First-principles data

AlBN2 in P3m1, No. 156, ε_biax = -1.5% in the (0001) plane; PBEsol; elastic strain energy: 7.118 meV/atom; mean in-plane stress (negative in compression): -9.409 GPa
InGa4AlN6 in P3m1, No. 156, -3% [0001] uniaxial strain; GFN1-xTB (tight binding); elastic strain energy: 6.378 meV/atom; uniaxial stress (+ tensile, − compressive): -5.032 GPa
ordered In0.25Ga0.75Se0.5S0.5 in P3m1, No. 156, -1.5% [1-100] uniaxial strain; PBE+D3(BJ); elastic strain energy: 1.415 meV/atom; uniaxial stress (+ tensile, − compressive): -1.255 GPa
pyrochlore Y2Zr2O7, ε_biax = -2.4% in the (001) plane; r2SCAN; elastic strain energy: 17.36 meV/atom; mean in-plane stress (negative in compression): -9.113 GPa
WS2 in P63/mmc, +1% uniaxial strain along [11-20]; GFN1-xTB (tight binding); elastic strain energy: 1.005 meV/atom; uniaxial stress (+ tensile, − compressive): 1.872 GPa
Hf2RuNi in P4/mmm, No. 123, ε_biax = +1% in the (001) plane; PET-OMAD-S (machine-learned potential); elastic strain energy: 2.503 meV/atom; mean in-plane stress (negative in compression): 2.417 GPa
ordered Sn0.5Si0.5O2 in C222_1, No. 20, +2.4% [100] uniaxial strain; PBE; elastic strain energy: 0.453 meV/atom; uniaxial stress (+ tensile, − compressive): 0.536 GPa
ordered CdS0.25Se0.5Te0.25 in P3m1, No. 156, ε_biax = +1% in the (0001) plane; Stillinger-Weber (force field); elastic strain energy: 1.765 meV/atom; mean in-plane stress (negative in compression): 0.991 GPa
PtSe2, ultrathin sheet, in-plane strain: +3%, biaxial; PBEsol; elastic strain energy: 19.37 meV/atom; average in-plane stress σ_2D (+ tensile, − compressive): 2.616 N/m
Al2AsSb in R3m, +3% uniaxial strain along [11-20]; LDA; elastic strain energy: 6.310 meV/atom; uniaxial stress (+ tensile, − compressive): 2.589 GPa
W2GeSi3 in Amm2, +2% uniaxial strain along [100]; MACE-MPA-0 (machine-learned potential); elastic strain energy: 8.655 meV/atom; uniaxial stress (+ tensile, − compressive): 9.829 GPa
TiVO4 in Cmmm, +1% biaxial strain in the (010) plane; PET-OMat-S (machine-learned potential); elastic strain energy: 3.394 meV/atom; mean in-plane stress (negative in compression): 5.030 GPa